Simulation summary

Q: What does r²SCAN shifted to the HSE06 gap give for copper gallium sulfide (CuGa<sub>5</sub>S<sub>8</sub>) (space group C2)?
A: The calculated blueshift of the absorption onset from the bandgap is 0.70 eV, the direct absorption onset at α = 10 μm⁻¹ is 3.58 eV, the 589 nm absorption coefficient due to k-conserving transitions is 0.10 per μm and the photovoltaic efficiency limit of a 0.5 μm film from direct optical transitions is 11.0 %.

Q: What does DFT (r2SCAN) give for lanthanum nickel germanide (LaNi<sub>2</sub>Ge) (space group P6<sub>3</sub>/mmc)?
A: The ε<sub>2</sub>^inter(3 eV) is 11 and the ε<sub>2</sub>^inter(5 eV) is 7.9.